Simulation summary

* α-cristobalite SiO2(101) surface with 4.9 single silanol groups/nm², reaction O-H* + SiH3(NSi2H6) → O-SiH2(NSi2H6)* + H2 (first ligand exchange), calculated in a cell of 1.63 square nanometers: r2SCAN+rVV10 highest occupied orbital energy E_HOMO of the reacted slab (vacuum level at zero, any gaseous product desorbed) -7.03 eV, vacuum-aligned lowest empty level of the slab after reaction and purge of any gaseous product -1.47 eV, change in outward dipole moment per cell from the pre-reaction to the post-reaction surface (any gaseous product removed) 0.10 e Å
* Si(100)-(2×1), with one H on each dimer atom, full inhibitor layer of acetylacetone (enol) (bound by Hacac + H* → C5H7O2* + H2), 1.18 nm² cell, 3.4 molecules per nm²: r2SCAN+rVV10 (remark: this layer may not form) highest occupied level of the slab relative to vacuum -3.76 eV, lowest unoccupied state of the slab, referenced to vacuum -2.22 eV
* non-crystalline Si3N4 with surface concentrations [NH2] = 4.3 nm⁻² and [NH] = 4.3 nm⁻², etch step (*N)3Si(NH2) + HCl(g) → (*N)3SiCl + NH3(g) (HCl replacing NH2), Si center with Si-N distances of 1.73, 1.73, 1.79 and 1.79 Å before reaction, 1.73 Å bond cleaved, 1.16 nm² simulation cell: r2SCAN+rVV10 (remark: one patch of a glass that a learned potential made; one site of one small amorphous model; the surface is metastable, as it has a lower form) HOMO level of the slab before the etch step (E_vac = 0) -4.52 eV, lowest unoccupied orbital energy of the initial slab on the absolute vacuum scale -0.78 eV